Computed values

Q: What does B2GP-PLYP-D3(BJ)//ωB97X-D3(BJ) give for the gas-phase dissociation GaH3(NMe3) → GaH2(NMe3) + H (remark: not checked against measurements)?
A: The bond dissociation energy at 0 K is 3.51 eV.

Task: estimate the PBE0-D3(BJ)//ωB97X-D3(BJ) result for the splitting of a free SiFBr3 molecule into neutral SiFBr2 and Br fragments (remark: not checked against measurements).
Answer: bond dissociation energy at 0 K 3.85 eV

Q: What does B2GP-PLYP-D3(BJ)//ωB97X-D3(BJ) give for the splitting of a free CH2FCHF2 molecule into neutral CH2FCHF and F fragments (parent molecule: 1,1,2-trifluoroethane) (remark: not checked against measurements)?
A: The bond dissociation energy at 0 K is 4.96 eV.

Q: What does ωB97M-V//ωB97X-D3(BJ) give for the gas-phase dissociation ZnMe(CH2tBu) → Zn(CH2tBu) + CH3 (remark: not checked against measurements)?
A: The bond dissociation energy at 0 K is 3.14 eV.

Q: What does PBE0-D3(BJ)//ωB97X-D3(BJ) give for the gas-phase dissociation HiPr-amd → (CH3)2CHNHC(CH3)NC(CH3)2 + H (parent molecule: N,N'-diisopropylacetamidine) (remark: not checked against measurements)?
A: The bond dissociation energy at 0 K is 3.48 eV.

Task: estimate the CCSD(T)//ωB97X-D3(BJ) result for the unimolecular gas-phase decomposition of Mo(CO)(N2) to Mo(N2) + CO (remark: not checked against measurements; a ground state's spin is unsure; a ligand is only loosely held, with no true bond).
Answer: bond dissociation energy at 0 K 1.01 eV

Q: What does ωB97M-V//ωB97X-D3(BJ) give for the gas-phase dissociation OsBr → Os + Br (remark: not checked against measurements; includes a large, rough spin-orbit shift)?
A: The bond dissociation energy at 0 K is 2.89 eV.

Q: What does PBE0-D3(BJ)//ωB97X-D3(BJ) give for the gas-phase dissociation SiCl2(NEt2) → SiCl(NEt2) + Cl (remark: not checked against measurements)?
A: The bond dissociation energy at 0 K is 2.85 eV.

Q: What does PBE0-D3(BJ)//ωB97X-D3(BJ) give for the unimolecular gas-phase decomposition of W(PF3)2 to W(PF3) + PF3 (remark: not checked against measurements; a ground state's spin is unsure)?
A: The bond dissociation energy at 0 K is 1.75 eV.

Task: estimate the PBE0-D3(BJ)//ωB97X-D3(BJ) result for the unimolecular gas-phase decomposition of Mo(SiH3)F5 to MoF5 + SiH3 (remark: not checked against measurements).
Answer: bond dissociation energy at 0 K 0.89 eV

Task: estimate the ωB97M-V//ωB97X-D3(BJ) result for the gas-phase dissociation Ru(CO)3(NMe3) → Ru(CO)2(NMe3) + CO (remark: not checked against measurements).
Answer: bond dissociation energy at 0 K 1.54 eV

Task: estimate the CCSD(T)//ωB97X-D3(BJ) result for the gas-phase dissociation BH2(OEt) → BH2 + OEt (remark: not checked against measurements; a structure keeps a stray imaginary mode).
Answer: bond dissociation energy at 0 K 6.03 eV

Task: estimate the ωB97M-V//ωB97X-D3(BJ) result for the splitting of a free CoClBr2 molecule into neutral CoClBr and Br fragments (remark: not checked against measurements).
Answer: bond dissociation energy at 0 K 1.00 eV

Task: estimate the B2GP-PLYP-D3(BJ)//ωB97X-D3(BJ) result for the gas-phase dissociation CF3COMe → CF3 + CH3CO (parent molecule: 1,1,1-trifluoroacetone) (remark: not checked against measurements).
Answer: bond dissociation energy at 0 K 3.47 eV

Q: What does r2SCAN-D4//ωB97X-D3(BJ) give for the gas-phase dissociation RuOBr3 → RuOBr2 + Br (remark: not checked against measurements; a ground state's spin is unsure)?
A: The bond dissociation energy at 0 K is 2.31 eV.

Task: estimate the r2SCAN-D4//ωB97X-D3(BJ) result for the splitting of a free WCl4(OH) molecule into neutral WCl3(OH) and Cl fragments (remark: not checked against measurements).
Answer: bond dissociation energy at 0 K 3.39 eV